Computed values

r²SCAN+rVV10 predicts that SrAu2GeSe4 [I222] has a gold electric field gradient (Vzz) of -40.1 ×10²¹ V/m² and an asymmetry parameter of the electric field gradient at Au of 0.00.
r²SCAN with HSE06 band edges predicts that S incorporated on the O sublattice in zeta-niobia (Wyckoff position 8f (0.11, 0.45, 0.97), at the chemical potential limit most favorable to the defect) (remark: further charges may be stable) has an E_f(q = +4, EF = E_VBM) of -8.50 eV, an E_f(q = +3, EF = E_VBM) of -5.20 eV, an E_f(q = +2, EF = E_VBM) of -3.23 eV, an E_f(q = +1, EF = E_VBM) of -0.36 eV and an E_f(q = 0, EF = E_VBM) of 1.77 eV.
r²SCAN+U predicts that cobalt nickel cyclotetraphosphate [C2/c] (T = 300 K) has a heat-capacity-weighted anharmonic phonon linewidth as a percentage of frequency of 2.1.
HSE06 predicts that interstitial H in Ga3Al2P3S3 [Pmm2] has a transition level ε(-/+) measured from the VBM of 1.85 eV and a transition level ε(-/+) measured down from the CBM of 0.82 eV.
r2SCAN gives Ni2Cu [P-3m1] an elastic stiffness C12 of 134 GPa.
HSE06 with a spin-orbit shift gives a bilayer with antimony telluride on top of BiBrTe a calculated bandgap of BiBrTe of 1.226 eV and a calculated bandgap of Sb2Te3 of 0.718 eV.
r2SCAN predicts that a-Cu0.5Zr0.32Si0.18 (remark: a learned potential made the glass; the density missed its lab check) has a mean coordination by solid-angle shells of 11.783 and a mean bond length by solid-angle shells of 2.782 Å.
r²SCAN with spin–orbit coupling predicts that tricalcium diphosphide [C2/m] has an undoped electrical conductivity over relaxation time at 900 K of 4.5e-05 ×10¹⁸ per Ω m s.